First-principles data

[rev-vdW-DF2] HCO* → CH* + O*, Al/Cu-terminated η2-CuAl(001), axes b < c < a (remark: not checked against measurements): reaction energy (each species adsorbed separately) = -0.97 eV
[RPBE//rev-vdW-DF2] reaction Hf(CH3O)(MeCp)2(NH3)* → Hf(CH3O)(MeCp)2* + NH3* on Hf/N-terminated HfN(100) (remark: this method puts whole depositions too far uphill): reaction energy (each species adsorbed separately) = -0.86 eV
[RPBE//rev-vdW-DF2] CHCHCHCCHCH(ads) → CHCHCCHCCH(ads) + H(ads) on the Rh(100) surface (remark: not checked against measurements): reaction energy (each species adsorbed separately) = -0.10 eV
[r2SCAN+rVV10//rev-vdW-DF2] *CH2CH → *C2H2 + *H on the Co/Si-terminated CoSi2(110) facet (remark: not checked against measurements): reaction energy (each species adsorbed separately) = -0.11 eV
[rev-vdW-DF2] reaction Mo(C6H6)2* + O* → Mo(cyclo[CCHCHCHCHCH])(C6H6)* + OH* on Mo(321) (remark: this method puts whole depositions too far uphill; an adsorbate's ring lies on the surface, and has nearly left its metal): reaction energy (each species adsorbed separately) = 0.07 eV
[RPBE//rev-vdW-DF2] Al(Me-amd)(C2H5)2* → Al(Me-amd)(C2H5)* + C2H5* on the Al/Ru-terminated RuAl(110) surface, Me-amd: N,N'-dimethylacetamidinate (remark: this method puts whole depositions too far uphill): reaction energy (each species adsorbed separately) = -0.60 eV
[r2SCAN+rVV10] α-AlF3(11-20), ligand transfer F* + SiHCl(CH3)2 → Cl* + SiHF(CH3)2, which hands Cl to a top Al atom (originally bonded to 5 F), surface unit cell of 1.39 nm² (remark: not checked against measurements; the ligand ends on another atom): reaction energy (from the most strongly bound state found to the separated products) = 1.45 eV
[optB88-vdW//rev-vdW-DF2] reaction BBr* + H* → HBr* + B* on W(110) (remark: not checked against measurements): reaction energy (each species adsorbed separately) = 1.73 eV